Calculated properties

formula	symmetry	method	remark	result	experimental value
GaTe	R-3m	r2SCAN+rVV10	-	maximum phonon frequency 290 cm-1; ⟨ωph⟩ 135 cm-1; ΘD from the first moment of the phonon DOS 258 K; largest gap in the phonon spectrum 78 cm-1; vibrational zero-point energy 25.0 meV atom⁻¹; specific heat cv at 298 K 0.242 J g⁻¹ K⁻¹	GaTe (monoclinic, C2/m): Debye temperature 158 K
Ca2ScVO6	P21/c	DFT-r2SCAN	-	maximum phonon frequency 789 cm-1; ⟨ωph⟩ 342 cm-1; ΘD from the first moment of the phonon DOS 655 K; largest gap in the phonon spectrum 139 cm-1; vibrational zero-point energy 63.5 meV atom⁻¹; specific heat cv at 298 K 0.719 J g⁻¹ K⁻¹	-
OsGa3	P42/mnm	DFT-r2SCAN	-	maximum phonon frequency 330 cm-1; highest LO phonon frequency at Γ 330 cm-1; ⟨ωph⟩ 164 cm-1; ΘD from the first moment of the phonon DOS 315 K; largest gap in the phonon spectrum 27 cm-1; vibrational zero-point energy 30.6 meV atom⁻¹	-
ScGaTeO6	P-31c	DFT-r2SCAN	-	maximum phonon frequency 761 cm-1; highest LO phonon frequency at Γ 761 cm-1; ⟨ωph⟩ 403 cm-1; ΘD from the first moment of the phonon DOS 773 K; largest gap in the phonon spectrum 38 cm-1; vibrational zero-point energy 74.9 meV atom⁻¹	-
TiO2-II	-	DFT-r2SCAN	-	maximum phonon frequency 850 cm-1; highest LO phonon frequency at Γ 850 cm-1; ⟨ωph⟩ 393 cm-1; ΘD from the first moment of the phonon DOS 753 K; largest gap in the phonon spectrum 8 cm-1; vibrational zero-point energy 73.0 meV atom⁻¹	TiO2 (phase not stated): Debye temperature 760 K (limit as T approaches 0 K)
cubic NiP2	-	DFT-r2SCAN	may be too low, without LO-TO splitting	maximum phonon frequency 507 cm-1	-
C12H12Ag2N8Zn	P-421c	r2SCAN+rVV10	-	maximum phonon frequency 3262 cm-1; highest LO phonon frequency at Γ 3262 cm-1; ⟨ωph⟩ 1036 cm-1; ΘD from the first moment of the phonon DOS 1987 K; largest gap in the phonon spectrum 1701 cm-1; vibrational zero-point energy 192.6 meV atom⁻¹	-
BeZnSn2As4	I-4	DFT-r2SCAN	-	maximum phonon frequency 503 cm-1; highest LO phonon frequency at Γ 503 cm-1; ⟨ωph⟩ 196 cm-1; ΘD from the first moment of the phonon DOS 376 K; largest gap in the phonon spectrum 204 cm-1; vibrational zero-point energy 36.4 meV atom⁻¹	-
ZnScInTe3	Cmcm	r2SCAN+rVV10	-	maximum phonon frequency 245 cm-1; highest LO phonon frequency at Γ 245 cm-1	-
K2O2	Cmce	DFT-r2SCAN	-	maximum phonon frequency 841 cm-1; ⟨ωph⟩ 235 cm-1; ΘD from the first moment of the phonon DOS 451 K; largest gap in the phonon spectrum 503 cm-1; vibrational zero-point energy 43.7 meV atom⁻¹; specific heat cv at 298 K 0.796 J g⁻¹ K⁻¹	-
VSiF6	R-3	r2SCAN+U	-	maximum phonon frequency 849 cm-1; highest LO phonon frequency at Γ 849 cm-1; ⟨ωph⟩ 380 cm-1; ΘD from the first moment of the phonon DOS 730 K; largest gap in the phonon spectrum 114 cm-1; vibrational zero-point energy 70.8 meV atom⁻¹	-
Ba7Br2Cl12	P-6	r2SCAN+rVV10	-	maximum phonon frequency 233 cm-1; highest LO phonon frequency at Γ 233 cm-1; ⟨ωph⟩ 122 cm-1; ΘD from the first moment of the phonon DOS 234 K; largest gap in the phonon spectrum 0 cm-1; vibrational zero-point energy 22.7 meV atom⁻¹	-